Simulation summary

Within r2SCAN+rVV10 on rescaled r2SCAN geometries, V_Mo× in molybdenum silicide Mo₃Si in #223 (Δμ_Mo = 0 relative to the pure element) (remark: not checked against measurements) is found to have an E_form of 2.35 eV. V_C× in tungsten carbide WC in #187 (Δμ_C = 0 relative to the pure element) was studied in RPBE on rescaled r2SCAN geometries (remark: not checked against measurements), where its E_form equals 2.36 eV. V_Ir× in Ir in #225 was studied in r2SCAN+rVV10 on rescaled r2SCAN geometries (remark: not checked against measurements), where its E_form equals 1.80 eV. Within r2SCAN+rVV10 on rescaled r2SCAN geometries, v_V× in vanadium nitride VN in #187 (Δμ_V = 0 relative to the pure element) (remark: not checked against measurements) is found to have an E_form of 4.80 eV. V_Si× in titanium silicide Ti₅Si₃ in #193 (Δμ_Si = 0 relative to the pure element) was studied in r2SCAN (remark: not checked against measurements), where its E_form equals 4.09 eV. V_Ta× in tantalum nitride TaN in #189 (lowest-energy V_Ta site, Δμ_Ta = 0 relative to the elemental phase) was studied in r2SCAN+rVV10 on rescaled r2SCAN geometries (remark: not checked against measurements), where its E_form equals 3.38 eV. A neutral W vacancy in WSi2 in I4/mmm (removed W referred to the pure element) was studied in r2SCAN (remark: not checked against measurements; vacancy energies converge slowly with the cell's size in this crystal), where its E_form equals 3.23 eV. Within RPBE on rescaled r2SCAN geometries, V_Al× in intermetallic IrAl in #221 (Δμ_Al = 0 relative to the pure element) (remark: not checked against measurements; the real crystal is probably full of vacancies, unlike this ideal one) is found to have an E_form of 1.27 eV. V_C× in niobium carbide NbC in #225 (Δμ_C = 0 relative to the pure element) was studied in r2SCAN+rVV10 on rescaled r2SCAN geometries (remark: not checked against measurements; the defect's cell may have distorted, which slightly raises its energy), where its E_form equals 0.27 eV. Within RPBE on rescaled r2SCAN geometries, V_Ir× in iridium oxide IrO₂ in #136 (Δμ_Ir = 0 relative to the pure element) (remark: not checked against measurements) is found to have an E_form of 2.29 eV. V_Nb× in intermetallic NbAl₃ in #139 (Δμ_Nb = 0 relative to the pure element) was studied in r2SCAN+rVV10 on rescaled r2SCAN geometries (remark: not checked against measurements), where its E_form equals 2.84 eV. Experimentally, Ta (Im-3m) has a vacancy formation energy of 2.9 eV (uncertainty 0.4, possibly spread of several experiments). Within r2SCAN, V_Ta× in Ta in #229 (remark: not checked against measurements) is found to have an E_form of 3.07 eV.